Computed values

Compound	Method	net spin moment [Bohr magnetons per atom]
A-site-ordered perovskite BiCu₃Fe₄O₁₂	r²SCAN+U	0.0